DFT results

GaLa2N3 (C2/c, No. 15), (001) slab, t_film = 17.8 Å by hybrid DFT (HSE06) -> mean nearest-neighbour (NN) spacing 2.101 Å, z_max − z_min of the slab's atomic positions 16.82 Å, shortest interatomic distance 1.901 Å
RuTi3 (Immm, No. 71), (010) slab, t_film = 13.3 Å by DFT (r2SCAN) -> mean nearest-neighbour (NN) spacing 2.581 Å, z_max − z_min of the slab's atomic positions 11.27 Å, shortest interatomic distance 2.515 Å